Computed values

Li2MgHgF6 (R3); rev-vdW-DF2; average electron effective mass 0.61 mₑ
CaZnSSe (P-4m2); DFT (r2SCAN); average electron effective mass 0.24 mₑ
Mg3Be3Se4Te2 (P3m1); hybrid DFT (HSE06); average electron effective mass 0.23 mₑ
Mg2TeSe (P4/nmm), 2 + 2 superlattice; DFT (PBEsol); average electron effective mass 0.25 mₑ
Ag2GaBSe2S2 (C2); hybrid DFT (HSE06); average electron effective mass 0.18 mₑ
Ga5P3As2 (Imm2); MVS (remark: doubtful); average electron effective mass 0.33 mₑ
RbSnH (P21/m); TASK; average electron effective mass 0.22 mₑ
Rb5AgSOTe (P4mm); r²SCAN+D3(BJ)-ATM; average electron effective mass 0.43 mₑ
SnZn3SSe3 (Pmm2); vdW-DF3-opt2 (remark: doubtful: the gap is so narrow that the bands may be inverted); average electron effective mass 0.28 mₑ
MgCdZn3Se5 (R3m); SG4; average electron effective mass 0.10 mₑ
CsIn2NbTe4 (I-42m); DFT (PBEsol); average electron effective mass 0.71 mₑ
Pb3S2Se (Cmcm); DFT (r2SCAN); average electron effective mass 0.17 mₑ
GaAl4N2P3 (I-4m2); HISS+SOC; average electron effective mass 0.22 mₑ
Ag2SnSe2Te (Cmc21); mBJ; average electron effective mass 0.12 mₑ
Na2LiSb (P63/mmc); DFT (PBEsol); average electron effective mass 0.11 mₑ
Ga5As4Sb (R3m); hybrid DFT (HSE06); average electron effective mass 0.05 mₑ
Hf2Pt2TlSb (I-42d); DFT (r2SCAN) (remark: doubtful); average electron effective mass 0.71 mₑ
Ag2InBS4 (I-4); rMS-RPBEl; average electron effective mass 0.19 mₑ
NaLi2LaP2 (P-3m1); MGGAC; average electron effective mass 0.52 mₑ
ZrSn2S2Se4 (P3m1); rVV10; average electron effective mass 0.47 mₑ
Ga2AlPAs2 (I-4m2); DFT (PBEsol); average electron effective mass 0.08 mₑ
NaAcPb2S4 (I4/mmm); DFT (PBEsol); average electron effective mass 0.16 mₑ
Li2CdGeSe2S2 (P1); rev-vdW-DF2; average electron effective mass 0.29 mₑ
LuScTa2O8 (I-4m2); DFT (PBEsol); average electron effective mass 1.17 mₑ